DFT results

Q: What does LDA give for a sheet of SnCdO2 (remark: doubtful)?
A: The electron affinity is 3.22 eV.

Q: What does PBEsol give for tetragonal MnCoPt$_3$Pd$_3$ (space group P$\bar{4}$m2) (-1.2% strain applied along the [001] axis)?
A: The magnetic moment is 0.94 μB per atom.

Task: estimate the WC result for orthorhombic WTi$_2$VO$_8$ (space group Cmm2).
Answer: density of states within about 0.4 eV of the Fermi level 0.456 states/eV per atom, spin polarisation near the Fermi level 54.26 % and largest spin moment on one atom 1.407 μB

Q: What does LDA give for monoclinic ordered Mg$_{0.25}$Cd$_{0.25}$Zn$_{0.5}$O (space group Pm)?
A: The calculated band gap is 0.70 eV.

Task: estimate the PBEsol result for hexagonal MgFBr (space group P6$_3$/mmc) (+2.4% strain applied along the [1$\bar{1}$00] axis).
Answer: electron effective mass 0.37 electron masses

Task: estimate the PET-OMat-S (machine-learned potential) result for tetragonal KNiPS$_4$ (space group P4$_2$/mnm) (+3% isotropic strain within the (001) plane).
Answer: volume 29.2 Å³ per atom

Q: What does PBEsol give for V3Se4 (space group C2/m) (spins ferromagnetic)?
A: The magnetic moment is 0.27 μB per atom.

Q: What does PBEsol give for monoclinic ordered Cd$_{0.5}$Hg$_{0.25}$Zn$_{0.25}$Te (space group Cm)?
A: The formation energy is -0.23 eV per atom.